compound  case  functional  remark  result
uncovered Cu(111) substrate  one impact of a neutral 25 eV Cl atom, normal incidence, aimed 0.1 Å from the topmost Cu atom, impact parameters 0.10 Å to top-layer Cu and 1.36 Å to Cu lying 2.1 Å below the top, slab temperature 0 K, at maximum force on the projectile  r2SCAN molecular dynamics  one trajectory, not a mean  force on the projectile 88.4 eV/Å; distance from the projectile to the nearest Cu atom 1.31 Å; depth of the projectile (below the host's highest atom, negative above it) -1.23 Å; kinetic energy of the projectile 3.72 eV
rearranged form of amorphous Si3N4 with F and NH  one impact of a neutral 50 eV Ar atom, incident along the normal, on a line that passes 0.33 Å from H 1.0 Å below the top and 0.78 Å from N 1.8 Å below the top, slab at 0 K, at the moment of the greatest force on the projectile  r2SCAN molecular dynamics  one trajectory, not a mean; a learned potential made the glass  force on the projectile 25.3 eV/Å; distance from the projectile to the nearest H atom 1.52 Å; kinetic energy of the projectile 32.90 eV
Br/Si(100)-(2×1) (two Br per dimer, one on each atom)  one impact of a neutral 75 eV Ar atom, incident normally, aim point 0.1 Å from the uppermost atom, Br, path passing Br 2.1 Å above the top at 0.10 Å and Si at the top at 0.70 Å, slab at 0 K, at the instant the projectile feels the largest force  r2SCAN molecular dynamics  one trajectory, not a mean  force on the projectile 196.1 eV/Å; distance from the projectile to the nearest Br atom 1.24 Å; kinetic energy of the projectile 7.77 eV